DFT results

Q: What does PBEsol give for In2AlP2As [Cm] (pressure: 0.5 GPa)?
A: The lowest optical phonon at the zone centre (negative if imaginary) is 41.63 cm⁻¹.

Task: estimate the HSE06 result for Mg2YRu2 [I4/mmm].
Answer: lowest optical phonon at the zone centre (negative if imaginary) 72.05 cm⁻¹

Q: What does PET-OMAD-S (machine-learned potential) give for Zr2CSi [P63/mmc]?
A: The lowest optical phonon at the zone centre (negative if imaginary) is 84.01 cm⁻¹.

Q: What does LDA give for PtPd2In [P4/mmm]?
A: The lowest optical phonon at the zone centre (negative if imaginary) is 114.2 cm⁻¹.

Q: What does PET-MAD-S 1.6 (machine-learned potential) give for Pb2CdS3 [Immm] (+3% isotropic strain within the (001) plane)?
A: The lowest optical phonon at the zone centre (negative if imaginary) is -69.44 cm⁻¹.

Task: estimate the HSE06 result for VIr2Zn [P4/mmm] (pressure: 2 GPa).
Answer: lowest optical phonon at the zone centre (negative if imaginary) 76.49 cm⁻¹

Q: What does r²SCAN give for W3Mo [Cmmm] (on the lattice of W3Cr)?
A: The lowest optical phonon at the zone centre (negative if imaginary) is 110.8 cm⁻¹.

Q: What does r²SCAN give for Ir6Zn3ZrAl2 [Immm] (+1.5% biaxial strain in the (100) plane, other dimensions held)?
A: The lowest optical phonon at the zone centre (negative if imaginary) is 85.51 cm⁻¹.

Task: estimate the PET-OMAD-S (machine-learned potential) result for AgSn2 [Fm-3m] (under biaxial strain of +1.6% in the (111) plane, other dimensions fixed).
Answer: lowest optical phonon at the zone centre (negative if imaginary) 89.46 cm⁻¹

Task: estimate the PBEsol result for Ti5MoSb2 [P-4m2].
Answer: lowest optical phonon at the zone centre (negative if imaginary) 92.36 cm⁻¹

Task: estimate the HSE06 result for MgSc3O [Pm-3m].
Answer: lowest optical phonon at the zone centre (negative if imaginary) 214.8 cm⁻¹

Task: estimate the r²SCAN result for ScAg2Si2 [I4/mmm].
Answer: lowest optical phonon at the zone centre (negative if imaginary) 76.05 cm⁻¹

Q: What does MACE-MPA-0 (machine-learned potential) give for Ta2V3Cr [R-3m]?
A: The lowest optical phonon at the zone centre (negative if imaginary) is 137.7 cm⁻¹.

Q: What does PBEsol give for Sr3Al2As3P [C2]?
A: The lowest optical phonon at the zone centre (negative if imaginary) is 56.08 cm⁻¹.

Q: What does HSE06 give for Cr2Ni [Fd-3m]?
A: The lowest optical phonon at the zone centre (negative if imaginary) is 116.3 cm⁻¹.

Q: What does r²SCAN give for Ni2CuIn3 [P-3m1]?
A: The lowest optical phonon at the zone centre (negative if imaginary) is 73.51 cm⁻¹.